Computed values

[r2SCAN+rVV10, for the best-conducting or the mean polarisation] OsO2F in Imma: first plasmon energy Ep (best-conducting or mean polarisation) = 3.07 eV